PBEsol gives the (110) face of WNi₂ intermetallic (Immm) (6.4 Å film) a surface energy of 2.7 J/m². SevenNet-l3i5 (machine-learned potential) predicts that the (110) face of L10 CoNi (6.9 Å film) has a surface energy of 2.7 J/m². vdW-DF3-opt2 predicts that the (100) surface of Au3Sn4 (C2/m) (3.8 Å film) (remark: doubtful: it includes the strain energy of another functional's geometry) has a surface energy of 0.8 J/m². HSE06 predicts that the (110) face of rubidium mercury oxide (Rb₄Hg₂O) (C2/m) (4.1 Å film) (remark: doubtful: it includes the strain energy of another functional's geometry) has a surface energy of 0.2 J/m².